CF2 adsorbed on α-quartz SiO2(0001) with 9.7 geminal silanols per nm², coverage 0.70 per nm², reacted: CHOF2 (with OH from the surface, on Si)
functional: RPBE-D3//r2SCAN+rVV10
remark: the same calculation in r2SCAN+rVV10 missed its lab check; other products may be lower
energy change on reactive adsorption of the gas-phase molecule (negative if exothermic): -1.00 eV

WCl5 adsorbed on bare Si(100), with buckled dimers (p(2×2)), coverage 0.85 per nm², reacted: split into WCl3 (on Si) and 2 × Cl (on Si), 2 W-Cl bonds opened
functional: HSE06-D3//r2SCAN+rVV10
remark: the same calculation in r2SCAN+rVV10 missed its lab check; other products may be lower
energy change on reactive adsorption of the gas-phase molecule (negative if exothermic): -5.00 eV